Simulation summary

Compound & Case & Functional & Result \\
\hline
Pmmn Cu3Al(100) with one adsorbed F atom per cell & 92 Å² surface cell, with the a axis shorter than b & r2SCAN meta-GGA & average Al–F bond length between deposited atoms and the substrate 1.72 Å \\
RhAl(110) in the CsCl structure with 8.0 × 10^14 F atoms/cm², deposited at random and then annealed & sample-averaged (N = 2), 100 Å² surface area per cell & r2SCAN meta-GGA & average Al–F bond length between deposited atoms and the substrate 1.76 Å; average Rh–F bond length between deposited atoms and the substrate 2.37 Å \\
Al-terminated θ-CuAl2(110) with one adsorbed F atom per cell & cut with its top layer 1.35 Å above the next (Al) layer, termination variant 1, 163 Å² surface cell & r2SCAN meta-GGA & average Al–F bond length between deposited atoms and the substrate 1.86 Å \\